Calculated properties

Within r2SCAN on r2SCAN+rVV10 geometries, a C atom (bonded to 3 H and C) of intact adsorbed RuCpEt(CO)2 on clean TiN(100) surface (adsorbate coverage of 0.86 per nm²) is found to have a Bader charge of C (ground state) of 0.13 e.
Within r2SCAN, a F interstitial defect (F(i)) in ruthenium(IV) oxide [P4_2/mnm] (lowest-energy site, F coordinated by 3 Ru and 4 O, host O pushed off lattice sites) (remark: run without spin, though r2SCAN would give the crystal moments; rough, from a coarse k-mesh) is found to have a relaxation volume of 1.5 Å³.
Within RPBE on rescaled r2SCAN geometries, a freestanding (11-20) thin film (t = 0.65 nm) of molybdenum phosphide [P-6m2] (4 layers of atoms, upper face decorated with ordered oxygen adatoms (5.6 nm⁻²), J ∥ [1-100], T = 300 K) (remark: not checked against measurements; a lower magnetic state may have been missed; functionals differ widely on its moments; very sensitive to the Fermi level) is found to have a ballistic conductance per width (Fermi level shifted by -0.2 eV) of 2.39 G₀/nm, a ballistic conductance per width (Fermi level shifted by -0.1 eV) of 1.62 G₀/nm, a ballistic conductance per width (Fermi level shifted by +0.1 eV) of 2.49 G₀/nm and a ballistic conductance per width (Fermi level shifted by +0.2 eV) of 2.97 G₀/nm.
Within RPBE on r2SCAN geometries, magnesium impurity atoms dissolved in niobium disilicide [P6_222] (rich limits from the elemental reference phases or the onset of spontaneous vacancy formation, neglecting secondary compound phases) (remark: not checked against measurements) is found to have an equilibrium activation energy of diffusion as an interstitial, from its most stable site (Nb-rich) of 4.75 eV and an equilibrium activation energy of diffusion as an interstitial, from its most stable site (Si-rich) of 4.14 eV.
a single Na adatom on bare GaN(10-10) was studied in transition-state theory on r2SCAN+rVV10 (remark: this method missed its lab check on barriers; may depend on the cell and k-mesh; the prefactor is assumed, and may be tenfold off; only a scale, as the barrier is under 3 kT), where its rate per path of hopping in the easiest direction (250 °C) equals 8.1e+11 s⁻¹ and its rate per path of hopping in the easiest direction (400 °C) equals 1.9e+12 s⁻¹.
An ordered monolayer of the phosphonic acid C6H7O3P (R-PO(OH)2 → RPO3H* + ½ H2, R = phenyl) on bare Ag(111) was studied in rev-vdW-DF2 (remark: not checked against measurements; a small difference, which magnifies errors), where its reaction energy per added molecule (on going from 3.47 to 3.97 per nm², negative if favourable) equals -2.1 eV and its reaction energy per added molecule (on going from 3.97 to 4.63 per nm², negative if favourable) equals -1.8 eV.
Within r2SCAN ΔSCF on r2SCAN+rVV10 geometries, a surface Zn atom (bonded to 3 O, and to C of the adsorbate; 0.3 Å above the adsorbate-free surface's top heavy atom) beside the adsorbed product of the step InMe3 → InMe2* + Me* on pristine (10-10)-oriented slab of wurtzite-phase ZnO (adsorbate coverage of 0.75 per nm²) (remark: its lab check passed, but had no case like this; the product may have lower forms) is found to have a core-level Zn 2p3/2 binding-energy shift (relative to the substrate's own line) of -0.27 eV, an initial-state part of the Zn 2p3/2 shift (relative to the substrate's own line) of -0.04 eV and a final-state (screening) part of the Zn 2p3/2 shift (relative to the substrate's own line) of -0.23 eV.
Within B2GP-PLYP-D3(BJ)//ωB97X-D3(BJ), gaseous Co(CO)(NO)(CNMe) (name: carbonyl(methyl isocyanide)(nitrosyl)cobalt) (remark: not checked against measurements) is found to have a vertical electron affinity of 0.33 eV.
Within harmonic transition-state theory on rev-vdW-DF2, the reaction NH3* → NH2* + H* on Mo(321) precovered with 1.2 C6H6 per nm² (1.67 nm² cell) (remark: this method missed its lab check on clean surfaces' barriers) is found to have a log10 of the forward rate constant in s⁻¹ (200 °C) of 7.3, a log10 of the forward rate constant in s⁻¹ (300 °C) of 8.1, a log10 of the forward rate constant in s⁻¹ (400 °C) of 8.7 and a log10 of the backward rate constant in s⁻¹ (300 °C, per site at unit coverages) of -4.4.
N on the B site (NB) in c-boron nitride (charge +1, spin 1/2, about C3v symmetry, nucleus: B with 4 N at 1.54 to 1.63 Å, 3.12 Å from the atom with the most spin, mean of 6 alike) was studied in HSE06 (remark: in a test radical the isotropic part was over 25% off the all-electron value), where its principal ¹¹B hyperfine value (smallest in size) equals -0.04 MHz, its principal ¹¹B hyperfine value (middle in size) equals -0.22 MHz, its principal ¹¹B hyperfine value (largest in size) equals 2.40 MHz and its core-polarization part of the isotropic ¹¹B hyperfine coupling equals -0.15 MHz.
A surface Ga atom (bonded to 3 As, and to N of the adsorbate; 0.3 Å below the adsorbate-free surface's top heavy atom; one of 2 alike) beside intact adsorbed Ti(NMe2)4 on bare GaAs(110) (coverage 0.74 per nm²) was studied in PBEsol ΔSCF on r2SCAN+rVV10 geometries (remark: its lab check passed, but had no case like this; its calibration, in a metal, may not carry over), where its core-level Ga 2p3/2 binding energy (from the vacuum level of the adsorbate-free surface, calibrated to one measured line) equals 1121.57 eV.
Within r2SCAN, an O atom (bonded to 1 Ga and 3 Zn; to 1 Ga and 2 Zn without the defect; 3.77 Å from the defect) at an O vacancy (charge +2; the missing O was bonded to 2 Ga and 1 Zn; nearest metals Ga at 3.0 Å, Zn at 3.0 Å, Ga at 3.0 Å, Ga at 3.0 Å and Ga at 3.7 Å) in amorphous Ga-Zn oxide (Ga:Zn = 1:1) (remark: not checked against measurements; a learned potential made the glass; includes a lasting rearrangement of the glass; without the cell's charged background, about 0.2 eV higher per unit of positive charge; with the core hole its sign may differ) is found to have an initial-state O 1s binding-energy shift (relative to its element's mean in the defect-free film) of 0.50 eV and an initial-state O 1s binding-energy shift (relative to the same atom without the defect) of 0.56 eV.
The reaction H2O(g) → O(surface) + H2(g) on cubic TaN(100) + 5.2 O/nm² (adsorbed on the bare surface) (lateral cell area of 0.77 nm²) was studied in RPBE//r2SCAN+rVV10 (remark: not checked against measurements; a rebuilt layer, which a real surface needn't reach; the starting surface has a lower form), where its mean reaction energy (from zero up to this coverage) equals -1.47 eV.
A N-on-O substitution paired with a F-on-O substitution (NO–FO) in HZO [Pc] (polar orthorhombic phase, Hf and Zr in alternate (001) planes, charge -1, spin 1/2, on the O site with 1 Hf and 2 Zr at a mean 2.11 Å and the O site with 2 Hf and 2 Zr at a mean 2.19 Å, about C1 symmetry, nucleus: Zr with 6 O at 2.11 to 2.41 Å and 1 F at 2.17 Å, with the most spin) was studied in HSE06, where its net spin on the atom (in its Voronoi cell) equals 0.446 electrons, its net s spin on the atom (in its PAW sphere) equals 0.037 electrons, its net p spin on the atom (in its PAW sphere) equals -0.001 electrons, its net d spin on the atom (in its PAW sphere) equals 0.341 electrons and its net f spin on the atom (in its PAW sphere) equals 0.001 electrons.
CH2N/Mo3Si(110) (Si-terminated, Si precoverage 17.7 nm⁻²) (simulation cell of 1.35 nm² in the surface plane) was studied in r2SCAN+rVV10//rev-vdW-DF2 (remark: the same calculation in rev-vdW-DF2 missed its lab check on clean surfaces; the surface itself rearranges; the layer rearranges into a higher form than its reference, and a lower one may exist; the search may have missed a lower arrangement of the layer), where its formation energy (against CH4(g), NH3(g) and H2(g)) equals 1.07 eV and its change in adsorption energy from the clean surface (positive if weaker) equals -0.19 eV.
The reaction GeH3CH3(g) → GeH2CH3* + H* (dissociative adsorption) at the two atoms of one dimer (bare Ge and bare Ge) on clean Ge(001)-2x1 (2.56 nm² slab cell) was studied in transition-state theory on rev-vdW-DF2//r2SCAN+rVV10 (remark: r2SCAN+rVV10 missed its lab check on barriers), where its log10 of the rate of crossing the barrier in s⁻¹ (from the gas at 1 Torr, per free site, 300 °C) equals -0.8, its log10 of the rate of crossing the barrier in s⁻¹ (from the gas at 1 Torr, per free site, 400 °C) equals -0.4, its log10 of the rate of crossing the barrier in s⁻¹ (from the gas at 1 Torr, per free site, 500 °C) equals -0.1, its log10 of the rate constant of crossing the barrier in s⁻¹ (from the adsorbed state, 300 °C) equals 6.6, its log10 of the rate constant of crossing the barrier in s⁻¹ (from the adsorbed state, 400 °C) equals 7.5 and its log10 of the rate constant of crossing the barrier in s⁻¹ (from the adsorbed state, 500 °C) equals 8.1.
Within r2SCAN+rVV10, an unsupported 6-cation-layer ZrO2 (-111) slab cleaved from the monoclinic P21/c phase (adsorbate 2 H2O on each face, 2 La on Zr site(s) and 1 O vacancy per 44 Å² surface cell, dopants centred in the film) (remark: not checked against measurements) is found to have a mean effective coordination number of La of 6.55, a mean bond length of La of 2.409 Å, a mean Bader charge of La of 2.13 e, a shortest distance from La to La of 3.66 Å, a shortest distance from La to O vacancy of 1.65 Å and a mean change in the bond vectors far from the dopants of 0.06 Å.
An Ag-on-Y substitution (AgY) in YAG garnet was studied in DD-RSH-CAM (remark: a further charge may be stable), where its lowest stable charge equals -2 e.
Fe on La's site in hexagonal La2O3 [P-3m1] (net spin 4 μB at charge -1 and 3 μB at charge -2) was studied in r2SCAN (remark: it has rearranged away from the named sites; one vibration describes it poorly; from an extrapolated curve; such values missed their lab check), where its Huang Rhys factor (charge -2, from the geometry of charge -1) equals 54.
A H interstitial defect paired with a C-on-O substitution (H(i)–C(O)) in cubic indium(III) oxide (M_tot = 1 μ_B at q = +2, M_tot = 0 μ_B at q = +1) was studied in DD-r2SCAN (remark: it has rearranged away from the named sites; one charge is never the lowest (negative U); a lower electronic state was found; the host also self-traps holes; such barriers missed their lab check, and real ones can be far lower), where its classical capture barrier from the configuration-coordinate curves (hole capture at charge +1) equals 0.84 eV and its Marcus capture barrier (hole capture at charge +1) equals 0.59 eV.
Within r2SCAN, diffusion of Be-site Zn via Be vacancies in wurtzite beryllium oxide [P6_3mc] (path: the lowest for long-range travel within one plane, charge -2) (remark: a rival form or path lies close; not checked against measurements) is found to have a lowest principal value of the saddle's elastic dipole less the ground state's orientation average (positive if it expands the crystal) of -5.3 eV, a middle principal value of the saddle's elastic dipole less the ground state's orientation average (positive if it expands the crystal) of -1.3 eV and a highest principal value of the saddle's elastic dipole less the ground state's orientation average (positive if it expands the crystal) of 6.0 eV.
The ligand transfer F* + Zn(CH3)2 → CH3* + ZnF(CH3), which hands CH3 to a top Al atom (originally bonded to 4 F and 2 O) on amorphous AlOF (1.39 nm² cell) was studied in HSE06-D3(BJ)//r2SCAN+rVV10 (remark: not checked against measurements; one site of one small amorphous model; the starting site has a lower form), where its adsorption energy before reaction (negative if bound) equals -0.73 eV, its reaction energy (from the separated reactants to the separated products) equals 1.06 eV, its reaction energy (from the separated reactants to the adsorbed products, before desorption) equals -0.62 eV and its desorption energy of the gaseous product equals 1.68 eV.
Within r2SCAN, Si2N2O [Cmc21] (sinoite structure, axes c < b < a, in tension along [001], other stresses relaxed) is found to have a Young's modulus (at small strain) of 331 GPa.
Within PBEsol (partly with r2SCAN force constants) + T-matrix and Boltzmann transport, an As-on-O substitution (AsO) in monoclinic hafnia (O site with CN = 3, charge q = +5, As off-site after optimization, akin to a close interstitial–vacancy pair, carrier scattering excluded, defect conc. 1E20/cm³, directional avg.) (remark: the same calculation in r2SCAN missed its lab check on dopants that give free carriers; the defect's scattering is probably a little low; the host's anharmonic force constants fit less well than usual) is found to have a lattice thermal conductivity at 300 K (with only the defect's force-constant change) of 8.46 W/(m K).
Within B3LYP-D4/C-PCM with no outer waters, the aqueous [Pb(CH2N5)(OH)(H2O)3] complex (roughly square pyramidal, singlet, ligand bound by 1 ring N; ligand, in any protonation state: 5-aminotetrazolate) is found to have a highest harmonic wavenumber of 3841 cm-1.
the transition state of the gas-phase ligand exchange Co(CH2CHCH2)(CO)3 + SiCl4 → CoCl(CO)3 + SiCl3CH2CHCH2 (triplet path, step 1 of 2) was studied in ωB97X-D3(BJ), where its Co-C distance (bond that the reaction breaks) equals 2.10 Å, its Co-C Mayer bond order (bond that the reaction breaks) equals 0.80, its Si-Cl distance (bond that the reaction breaks) equals 2.06 Å, its Si-Cl Mayer bond order (bond that the reaction breaks) equals 1.09, its Co-Cl distance (bond that the reaction forms) equals 2.92 Å and its Co-Cl Mayer bond order (bond that the reaction forms) equals 0.14.
an extra Sb atom in amorphous Pd80Si20 (relaxed from the largest voids, mean over sites) was studied in r2SCAN (remark: a learned potential made the glass), where its Bader charge of Sb (at rest) equals 0.66 e, its Bader volume of Sb (at rest) equals 17.0 Å³, its magnetic moment of Sb (at rest) equals 0 μB and its distance from Sb to its nearest atom (at rest) equals 2.60 Å.
outward diffusion of S at the Si/Ti-terminated Ti5Si3(0001) surface (2.1 S atoms/nm², from its most stable site 2.15 to 4.3 Å deep to that up to 2.15 Å deep) was studied in BEEF-vdW + harmonic transition-state theory on rescaled rev-vdW-DF2 geometries and vibrations (remark: not checked against measurements), where its log10 of the rate constant in s⁻¹ (200 °C) equals -26.3, its log10 of the rate constant in s⁻¹ (300 °C) equals -19.5 and its log10 of the rate constant in s⁻¹ (400 °C) equals -14.7.
An O atom (bonded to 4 In; 3.73 Å from the defect) at an O vacancy (charge +2; the missing O was bonded to 2 In and 2 Zn; nearest metals Zn at 2.1 Å, In at 2.3 Å, Zn at 2.5 Å, In at 3.0 Å and In at 3.6 Å) in a-InZnO (In:Zn = 1:1) was studied in LAK on r2SCAN geometries (remark: such values missed their lab check; a learned potential made the glass; includes a lasting rearrangement of the glass), where its quadrupole coupling C_Q of ¹⁷O equals -2.34 MHz.
Within RPBE//rev-vdW-DF2, scission of SiH3N(CH3)2* into N(CH3)2* and SiH3* on Si-terminated WSi2 (112) in its tetragonal form, precovered with 9.6 CO per nm² (simulation cell of 1.24 nm² in the surface plane) (remark: the surface itself rearranges; the layer rearranges into a lower form than its reference; an adsorbed state may be short-lived; the layer has a lower arrangement that the search missed; counts from the reactant's rearranged layer; the top may be too high, as its layer is in a higher form than the reactant's; the search may have missed a lower arrangement of the layer; may include a further rebuilding of the surface; the layer is metastable; the reactant is unbound in this method, so this means little) is found to have an activation barrier from the adsorbed reactant of 1.79 eV.
Within r2SCAN, cleavage on the (11-20) plane of Zr [P63/mmc] (cut between atomic planes 1.62 Å apart) (remark: r2SCAN probably overstates the clean faces' magnetism) is found to have a traction (at a rigid opening of 0.15 Å) of 7.48 GPa, a traction (at a rigid opening of 0.3 Å) of 12.1 GPa, a traction (at a rigid opening of 0.45 Å) of 14.7 GPa, a traction (at a rigid opening of 0.6 Å) of 16.3 GPa, a traction (at a rigid opening of 0.8 Å) of 17.4 GPa and a traction (at a rigid opening of 1.05 Å) of 16.7 GPa.
A gain peak (mostly the C-H stretch of CH3 bonded to Si and W) in the infrared difference spectrum (after less before, reacting groups only, field normal to the surface, 20 cm-1 line width) of the step SiMe3(NMe2) → SiMe3* + NMe2* on bare W(110) (1.1 nm² cell) was studied in r2SCAN+rVV10 (remark: not checked against measurements; the product may have lower forms), where its infrared intensity gained (per cell, as that of one line of the same height) equals 12 km/mol.